First-principles data

e + ZnH(OH) → H + Zn(OH)+ + 2e (dissociative ionization, gas phase) was studied in CCSD(T)//ωB97X-D3(BJ) (remark: not checked against measurements), where its thermochemical reaction threshold ΔE(0 K) equals 12.09 eV. Within HSE06, an O vacancy near the interface of amorphous Al2O3 on bixbyite In2O3(001) (7.3 Å into the bixbyite In2O3 from interface 1, at a site bonded to 4 In) (remark: one site in one model) is found to have a total spin moment in charge state +1 of 1 μ_B, a closest In–In distance across the vacancy at charge +1 of 3.52 angstrom and a Hirshfeld spin on the main spin-bearing atom, In, q = +1 of 0.16 μ_B. the reaction AlClI* → AlI* + Cl* on Al-terminated θ-CuAl2(001) was studied in r2SCAN+rVV10//rev-vdW-DF2 (remark: this method puts whole depositions too far uphill), where its reaction energy for separately adsorbed reactants and products equals 0.24 eV. atomic H adsorbed on bare Nb(110) (coverage 0.81 per nm²) was studied in r2SCAN+rVV10, where its E_def(surface) equals 0.04 eV, its interaction term of the adsorption energy, with adsorbate and surface in their deformed geometries equals -3.42 eV, its nonlocal dispersion contribution to the adsorption energy equals -0.03 eV, its zero-point vibrational energy difference upon adsorption equals 0.18 eV and its largest harmonic wavenumber of the adsorbed species equals 1006 cm^-1. An O atom (bonded to 1 In and 2 Ga at 1.83 to 2.27 Å) in amorphous 2:2:1 indium-gallium-zinc oxide (sample 8, generated by quenching, no defect introduced) was studied in LAK on r2SCAN geometries (remark: such values missed their lab check; a learned potential made the glass), where its ¹⁷O NMR quadrupolar coupling parameter C_Q equals 4.32 MHz. The reaction SiH2(g) + H* → SiH3* (insertion in a surface bond) at a surface C atom on H-passivated 4H-SiC(000-1) (0.98 nm² supercell) was studied in transition-state theory on r2SCAN+rVV10 (remark: not checked against measurements; a structure isn't fully relaxed), where its log10 r (r in s⁻¹ per free site), from the gas phase at 1 Torr and 1100 °C equals 2.9, its log10 r (r in s⁻¹ per free site), from the gas phase at 1 Torr and 1350 °C equals 3.0 and its log10 r (r in s⁻¹ per free site), from the gas phase at 1 Torr and 1600 °C equals 3.1. Within r2SCAN+rVV10//rev-vdW-DF2, the Al(C2H5)3Cl* → Al(C2H5)2Cl* + C2H5* step on the Al-terminated (110) facet of γ-TiAl (remark: the same calculation in rev-vdW-DF2 missed its lab check; only an estimate, as no saddle converged; the slab's lower magnetic state isn't used) is found to have a forward barrier Ea,fwd, referenced to the adsorbed reactant of 0.52 eV. Tetrakis(dimethylamido)hafnium adsorbed on a full inhibitor layer of butanoic acid (bound by nPrCOOH + OH* → C4H7O2* + H2O; 3.4 per nm²), less one molecule per cell, on non-crystalline SiO2 with 4.1 surface OH groups per square nanometer (surface cell area 1.45 nm²) was studied in rev-vdW-DF2//r2SCAN+rVV10 (remark: not checked against measurements; one patch of a glass that a learned potential made; the slab has a lower form), where its energy of molecular adsorption, with negative values meaning bound equals -0.82 eV. A Si atom (in ISi; bonded to I, and to 3 Cu of the surface) of reacted SiI4 (split into ISi (on Cu) and 3 × I (on Cu)) on Cu(111) (clean surface) (coverage = 1.14/nm2) was studied in RPBE ΔSCF on r2SCAN+rVV10 geometries (remark: not checked against measurements; other products may be lower), where its silicon 2p3/2 core-electron binding energy shift (ΔCEBE) from Si bonded to 4 I in gaseous SiI4, after addition of the work function of the surface without adsorbate equals -4.46 eV. gaseous AlH2(NEt2) (name: (diethylamido)dihydridoaluminium) was studied in ωB97M-V//ωB97X-D3(BJ) (remark: the ion is at best metastable), where its Al 3p character of the excess-electron orbital in the relaxed anion equals 67 %, its Al 3s character of the excess-electron orbital in the relaxed anion equals 12 %, its N 2p character of the excess-electron orbital in the relaxed anion equals 8 %, its H 1s character of the excess-electron orbital in the relaxed anion equals 7 %, its fraction of the relaxed anion's excess-electron orbital outside the occupied free-atom shells equals 6 % and its RMS orbital radius of the additional electron in the relaxed negative ion equals 2.5 angstrom. The reaction AcOH* → AcOH at a full inhibitor layer of acetic acid (bound by AcOH + OH* → C2H3O2* + H2O; 3.9 per nm²) on non-crystalline Ta2O5 with 4.7 surface OH groups per square nanometer (surface cell area 1.27 nm²) was studied in HSE06-D3(BJ)//r2SCAN+rVV10 (remark: r2SCAN+rVV10 missed its lab check on layers' densities and losses; one patch of a glass that a learned potential made; the slab has a lower form), where its reaction energy before product desorption equals 0.36 eV, its ΔE_rxn to the separated products equals 0.89 eV and its energy of desorption of the volatile product equals 0.53 eV. the gas-phase ion-pair formation e⁻ + Sn(tBu) → Sn⁻ + tBu⁺ + e⁻ was studied in PBE0-D3(BJ)//ωB97X-D3(BJ) (remark: not checked against measurements), where its thermochemical reaction threshold ΔE(0 K) equals 7.18 eV. interstitial oxygen in amorphous InGaZnO4 (at a site where it rests at charge 0 as a peroxide ion, with O bonded to Ga at 1.85 Å, In at 2.28 Å, In at 2.29 Å, and O bonded to Zn at 1.96 Å, In at 2.22 Å, Fermi level at the conduction band minimum, against ½O2) was studied in HISS (remark: a learned potential made the glass; not checked against measurements, and a related check on crystals missed; one site in one model), where its formation energy in charge state 0 equals 1.08 eV and its formation energy in charge state -2 equals -1.84 eV. polar orthorhombic (Pca21) HfO2 with Sr on 3.12% of the cation sites and compensating vacancies on 1.56% of the O sites ((001) film at +3% biaxial strain, one quasi-random Hf31SrO63 cell) was studied in LDA (remark: not checked against measurements), where its εr^S (static, mean) equals 25.1, its εzz^S (static, z along the film normal) equals 25.2, its mean electronic dielectric constant equals 5.09, its static relative permittivity εr along the long axis a at constant strain equals 21.4, its static dielectric constant along b at fixed strain equals 28.6 and its static dielectric constant along the polar c axis at fixed strain equals 25.2. Within optB88-vdW//r2SCAN+rVV10, the reaction SiMe3(NMe2) → SiMe3* + NMe2* (SiMe3(NMe2) = (dimethylamino)trimethylsilane) on hydroxylated monoclinic ZrO2(-111), with 4.5 bridging OH per nm² (1.33 nm² cell) (remark: r2SCAN+rVV10 missed its lab check on barriers; includes a rearrangement of the surface; the saddle may be that of another motion) is found to have an ETS − EIS, with the adsorbed state as initial state (IS) of 1.35 eV. Within B3LYP-D4/C-PCM, the second transition state in the aqueous cleavage of the Si-O bond of Si(OH)3-OH by acetic acid (3 further explicit waters, etchant at 1 mol/L, associative path; at this point: Si-O breaks) is found to have a Si–O_LG distance (LG: leaving group) of 2.242 angstrom and a magnitude of the imaginary wavenumber of 128 cm^-1. the gas-phase dissociative ionization e⁻ + Ru(C4H6) → Ru⁺ + 1,3-C4H6 + 2 e⁻ (ligand: butadiene) was studied in B2GP-PLYP-D3(BJ)//ωB97X-D3(BJ) (remark: not checked against measurements; an atom's spin-orbit lowering may be too small), where its thermochemical reaction threshold ΔE(0 K) equals 9.70 eV. Within RPBE//r2SCAN+rVV10, trimethoxy(propyl)silane adsorbed on bare W(110) slab (surface cell area 1.13 nm²) (remark: not checked against measurements; the adsorbed molecule has a nearly broken bond) is found to have an energy of molecular adsorption, with negative values meaning bound of 0.16 eV. the reaction SiI3CH3* → SiI2CH3* + I* on Si-terminated TaSi2(10-12) was studied in harmonic transition-state theory on rev-vdW-DF2 (remark: this method missed its lab check on barriers), where its log10(kf/s⁻¹) at 200 °C equals 9.5, its log10(kf/s⁻¹) at 300 °C equals 10.1, its log10(kf/s⁻¹) at 400 °C equals 10.4 and its log₁₀ of the surface reaction probability per collision from the gas phase at 300 °C equals -1.9. Within r2SCAN+rVV10, the reaction SiMe2(nBu)(NMe2) → SiMe2(nBu)* + NMe2* (SiMe2(nBu)(NMe2) = butyl(dimethylamino)dimethylsilane) on bare Ru(0001) (1.01 nm² cell) (remark: crowded by its periodic images) is found to have a Si–N separation at the saddle point for the bond that breaks of 1.96 angstrom and a lower bound on the magnitude of the imaginary vibrational frequency at the transition state of 92 cm^-1. Within r2SCAN, an O vacancy holding one H in amorphous Ga-Zn oxide (Ga:Zn = 1:5) (charge -1, with H bonded to Zn at 1.74 Å, Zn at 1.76 Å, and 2.64 Å from the nearest O) (remark: a learned potential made the glass; this method's wavenumbers just missed their lab check) is found to have an ω_max of H (harmonic) of 1378 cm^-1 and a Bader atomic charge of H of -0.45 e. Within PBE0-D3(BJ)//ωB97X-D3(BJ), the gas-phase dissociative ionization e⁻ + CoCl2(NMe3) → CoCl(NMe3) + Cl⁺ + 2 e⁻ (remark: not checked against measurements) is found to have a thermochemical reaction threshold ΔE(0 K) of 16.82 eV. the dissociation of adsorbed SiCl3 into adsorbed SiCl2 and Cl on the Co/Si-terminated CoSi2(110) surface was studied in harmonic transition-state theory on RPBE//rev-vdW-DF2, where its log10(kf/s⁻¹) at 200 °C equals 10.7, its log10(kf/s⁻¹) at 300 °C equals 11.0, its log10(kf/s⁻¹) at 400 °C equals 11.2 and its 300 °C reverse rate constant per site at unit coverages, log10(k/s⁻¹) equals 11.1. the gas-phase formation of WO(SiH3)Cl3 and HCl from WOCl4 and SiH4 by silylation was studied in ωB97X-D3(BJ) (ωB97X-V for some structures), where its entropy of activation at 298 K with respect to the free reactants (singlet channel, 1 bar standard state) equals -133.2 J/(mol K) and its zero-point energy of the singlet transition state relative to the separated reactants equals -2.0 kJ/mol. substitutional Ti on the Mo site next to Te vacancy in freestanding 2H-MoTe2 monolayer was studied in r2SCAN+rVV10 + spin-orbit coupling (remark: such values missed their lab check), where its (+1/0) CTL above the VBM equals -0.21 eV, its (+1/0) CTL below the CBM equals 1.25 eV, its (+1/0) charge transition level relative to the vacuum level equals -5.16 eV, its (0/−1) CTL above the VBM equals 0.44 eV, its (0/−1) CTL below the CBM equals 0.60 eV and its (0/-1) charge transition level relative to the vacuum level equals -4.51 eV. Within r2SCAN, interstitial Mn diffusion in wurtzite ZnO (P63mc) (path: the lowest for long-range travel, charge +2) (remark: a rival form or path lies close; the supercell may bias an open shell's anisotropy; not checked against measurements) is found to have a lowest principal value of the migration dipole tensor, P_saddle − ⟨P_ground⟩ with the ground state averaged over its orientations (positive when it dilates the lattice) of -1.2 eV, a middle eigenvalue of ΔP = P_saddle − ⟨P_ground state⟩, with ⟨ ⟩ the average over orientations (positive for lattice expansion) of 1.7 eV and a largest eigenvalue of ΔPij = Pij(saddle) − ⟨Pij(ground state)⟩ averaged over orientations (positive for lattice expansion) of 3.9 eV. an adlayer of MoCp on Mo/N-terminated β-Mo2N(001) (supercell area of 1.62 nm²) was studied in r2SCAN+rVV10//rev-vdW-DF2 (remark: not checked against measurements; lies above a mixture of thinner and denser layers in rev-vdW-DF2), where its average formation energy per adsorbate with respect to solid Mo, CH4 gas and H2 gas, 1.2 adsorbates/nm² equals 5.60 eV and its average formation energy per adsorbate with respect to solid Mo, CH4 gas and H2 gas, 2.5 adsorbates/nm² equals 5.47 eV. A substitutional Fe impurity at the Ga site (FeGa) in wurtzite GaN (charge -1, spin 2, about Cs symmetry, nucleus: N with 3 Ga at 1.90 to 1.91 Å and 1 Fe at 2.06 Å, 2.06 Å from the atom with the most spin) was studied in r2SCAN on HSE06 geometries (remark: in a test radical the isotropic part was over 25% off the all-electron value), where its ¹⁴N Fermi contact hyperfine constant equals 4.09 MHz and its axial part b of the ¹⁴N hyperfine interaction (A∥ = a_iso + 2b) equals 0.64 MHz. Within HSE06-D3(BJ)//r2SCAN+rVV10, the etch step (*Si)2(*SiF)CF → the surface without it + CF2(g) (CF2 leaving, with its neighbour's F; C in place of the reacting Si atom) on (100) silicon with a 2×1 dimer reconstruction and every dimer atom singly F-terminated (cell area 1.18 nm²) (remark: for the first to leave a perfect terrace; its k-points omit Γ, so the gap may be too wide) is found to have a calculated band gap Eg of the thin slab after reaction (surface states included, any gas-phase product removed) of 1.12 eV, an E_HOMO of the reacted slab (E_vac = 0, any gas product removed) of -6.64 eV and a slab LUMO energy vs. vacuum after reaction, with any gas-phase product removed of -5.52 eV. A substitutional H impurity at the As site (HAs) in zinc-blende InAs (1E20 defects/cm3 of charge +2, H shifted off its lattice site (interstitial-like, adjacent vacancy), phonon scattering by carriers not included) was studied in HSE06 (partly with r2SCAN force constants) + T-matrix and Boltzmann transport (remark: the same calculation in r2SCAN missed its lab check on dopants that give free carriers; the defect's scattering is probably a little low), where its average inverse phonon lifetime due to defects at 0.5 THz equals 0.64 ns⁻¹, its average inverse phonon lifetime due to defects at 1 THz equals 28 ns⁻¹, its average inverse phonon lifetime due to defects at 1.5 THz equals 85 ns⁻¹ and its average inverse phonon lifetime due to defects at 2 THz equals 82 ns⁻¹. Within LAK on r2SCAN geometries, an O atom (bonded to 3 In and 1 Ga at 2.00 to 2.22 Å) in amorphous In-Ga-O with In:Ga = 3:1 (sample 4, generated by quenching, no defect introduced) (remark: such values missed their lab check; a learned potential made the glass) is found to have a ¹⁷O NMR quadrupolar coupling parameter C_Q of 2.78 MHz. the aqueous conversion of [Co(CH3S)(H2O)5]⁺ (octahedral, quartet, ligand bound by 1 thiol S) to [Co(CH3S)(H2O)4]⁺ (trigonal bipyramidal, quartet, ligand bound by 1 thiol S) (balanced by liquid water; ligand, in any protonation state: methanethiolate) was studied in ωB97M-V/SMD//B3LYP-D4 with no outer waters (remark: not checked against measurements), where its standard ΔG at 25 °C equals 5.4 kJ/mol.